Simulation summary

[r2SCAN+rVV10] V3Sb4 (space group C2/m): formation energy = -0.2 eV atom⁻¹
[HSE06+D3] Bi4As2S3 (space group P-3m1): magnetization M = 0.0 Bohr magnetons per atom